DFT results

With rev-vdW-DF2, we obtain for PbGe2SnTe5 in P3m1, trigonal (at 0.5 GPa) an a of 4.252 Å, a theoretical density of 6.882 g/cm3, an average nearest-neighbor distance of 2.951 Å, a shortest Te–neighbor distance in the first coordination shell of 2.872 Å and a relative volume change of -1.423 %. Calculations on Mg2PtPb in P63/mmc, hexagonal with PBEsol yield an a of 4.726 Å, a lattice constant c of 8.424 Å, a theoretical density of 9.191 g/cm3 and an average nearest-neighbor distance of 2.726 Å.